First-principles data

At the r2SCAN+rVV10 level, a Na$_{2}$O$_{2}$Y(0001) slab (P$\bar{3}$m1) shows a surface formation energy of 0.52 J/m².